Calculated properties

| formula | case | theory | remark | result |
|---|---|---|---|---|
| clean (110) facet of W | reaction HfCl4 → HfCl3* + Cl* at a full inhibitor layer of diethyl sulfide (bound by Et2S → C2H5S* + C2H5*; 2.7 per nm²), 1.48 nm² periodic slab, gas held at 10 Pa | transition-state theory on rev-vdW-DF2//r²SCAN+rVV10 | not checked against measurements; from a constrained structure, not a true saddle; the top may be a constrained point on the way into the layer; with estimated vibrations | Arrhenius activation energy of the reaction from the adsorbed state at 250 °C 0.77 eV; log10 of the rate constant from the adsorbed state in s⁻¹ at 250 °C 4.7; decadic logarithm of the reverse reaction rate constant, k in s⁻¹, at 250 °C 3.4; log10 of the forward rate per site in s⁻¹ at 250 °C, ignoring the reverse reaction -4.5 |
| V_O–2F complex near the interface of a-HfO2 on a-InGaZn4O7 | within non-crystalline HfO2, 1.0 Å from interface no. 1 | HISS | one site in one model; the defect moves or rebonds away from this site; a lower structure may be missing; not checked against measurements | passivation energy gain relative to 2 free F atoms (positive = bound), for the Fermi level at EV in a-InGaZn4O7 2.23 eV; EB (positive = exothermic binding) from 2 atomic F, midgap EF in a-InGaZn4O7 5.63 eV; total energy gain from adding 2 free F atoms, with the Fermi level at the bottom of the conduction band of amorphous InGaZn4O7 9.02 eV |
| diffusion of subsurface H toward the Nb(110) surface | areal density 1.6 H atoms/nm², from the strongest binding site no more than 2.15 Å below the surface to the strongest one on it | rev-vdW-DF2 | - | overall electronic energy barrier (w/o ZPVE) 0.21 eV; ΔZPE‡ -0.06 eV; preexponential factor A at 300 °C 1.1e+13 s⁻¹ |
| product complex of the gas-phase protolysis Ru(EtCp)2 + HI → Ru(EtCp)I + EtCpH | singlet; EtCpH: 1-ethylcyclopentadiene | r²SCAN-D4//ωB97X-D3(BJ) | not checked against measurements | ΔH_298 with respect to the isolated reactants -6.4 kJ/mol |
| elementary step SiClI2* + * → SiI2* + Cl* on C54-TiSi2(111) with Si termination | - | RPBE//rev-vdW-DF2 | not checked against measurements | ΔE_rxn (species adsorbed separately) 0.05 eV |
| Br–Ir pair (neutral atoms, isolated) | ΔE = E_pair − ΣE_atom, lowest electronic state identified | scalar-relativistic PBE0 | not checked against measurements | pair potential V(r) at r = 0.35 Å 9187.7 eV; pair potential V(r) at r = 0.4 Å 6308.9 eV; pair potential V(r) at r = 0.45 Å 4451.2 eV; pair potential V(r) at r = 0.5 Å 3172.4 eV; pair potential V(r) at r = 0.6 Å 1662.1 eV; pair potential V(r) at r = 0.7 Å 939.2 eV |
| OH-terminated SiO2(101) (α-cristobalite, single silanols, 4.9 OH nm⁻²) | etch step (*CH2)(*O)2SiF + HF(g) → (*CH2)(*O)SiF2 + *OH (HF breaking the Si-O back bond; CH2 in place of one of the site's O neighbours), in-plane cell area of 1.63 nm² | r²SCAN+rVV10 | - | HOMO level of the slab before the etch step (E_vac = 0) -8.18 eV; slab LUMO energy vs. vacuum before the reaction step -1.49 eV; difference in outward supercell dipole between the transition state and the starting surface (TS minus surface) 0.00 e Å |
| the gas-phase reaction MoCl4(NH2) → MoCl4 + NH2 | - | a collision-limit estimate on r²SCAN-D4//PBE0-D3(BJ) | not checked against measurements | upper limit of log10 k∞ (k∞ in s⁻¹) at 200 °C -5.9; upper limit of log10 k∞ (k∞ in s⁻¹) at 300 °C -1.7; upper limit of log10 k∞ (k∞ in s⁻¹) at 400 °C 1.2 |